{"formula": "ZnV2O6", "sg": "P-1", "xc": "DFT (r2SCAN)", "hole self-trapping energy [eV]": 0.31, "single-particle level of the hole polaron measured from the VBM [eV]": 1.07}
{"formula": "Cs2K2MgIn2As4 (100) surface", "sg": "Pccm, no. 49", "xc": "band alignment in G0W0 (on r2SCAN's bands)", "E_vac − E_VBM at the G0W0 level [eV]": 3.20, "EA (G0W0) [eV]": 1.40}
{"formula": "Re4BeB4", "sg": "C2/m, no. 12", "xc": "a learned potential, on a structure that the potential relaxed and DFT didn't", "MLIP-relaxed volume (no DFT relaxation) [Å³ per atom]": 9.68, "MLIP formation energy (MLIP-relaxed structure, no DFT relaxation) [eV atom⁻¹]": -0.117, "MLP-predicted formation energy with respect to competing phases for a structure relaxed by the MLP only, without DFT [meV atom⁻¹]": 243}
{"formula": "CoPt2 (101) surface", "sg": "I4/mmm, no. 139", "xc": "DFT (r2SCAN)", "γ_surf [J/m^2]": 2.09}
{"formula": "CuAsSe2", "sg": "Pca21, no. 29", "xc": "r2SCAN+rVV10", "total magnetic moment per atom [Bohr magnetons per atom]": 0.00}
{"formula": "CdF2·H2O", "sg": "C2, no. 5", "xc": "r2SCAN+rVV10", "ρ [g/cc]": 4.47, "energy of cohesion [eV atom⁻¹]": 3.52}
{"formula": "LiTmHfSe4", "sg": "P4122", "xc": "r2SCAN+rVV10", "enthalpy of formation [eV atom⁻¹]": -1.77}
{"formula": "Ba5Ta6O18", "sg": "Pmmm", "xc": "DFT (r2SCAN)", "shear modulus [GPa]": 107, "elastic modulus (E) [GPa]": 273}
{"formula": "Ti2Ta2O9 (11-1) surface", "sg": "C2/c, no. 15", "xc": "DFT (r2SCAN)", "γ_surf [J/m^2]": 1.08}
{"formula": "VPtB3 (151) surface", "sg": "Cmcm, no. 63", "xc": "DFT-PBEsol", "γ_surf [J/m^2]": 1.57}
{"formula": "WSi (001) surface", "sg": "P4/nmm, no. 129", "case": "slab: large", "xc": "RPBE", "ΔE_C (RPBE) [eV]": 1.69, "ΔE_O (RPBE) [eV]": -0.11, "RPBE adsorption energy difference E_ads(C) − E_ads(O) [eV]": 1.81}
{"formula": "AuZnAl", "sg": "F-43m", "case": "interstitial H", "xc": "DFT (r2SCAN)", "remark": "sensitive to the k-mesh", "Eb of one added H atom [eV]": -0.91}